Simulation summary

Ca3MgO4 (space group Cmmm), -0.8% uniaxial strain along [001] by r2SCAN+D3(BJ) → energy relative to the unstrained cell 0.516 meV/atom, uniaxial stress, positive in tension -1.654 GPa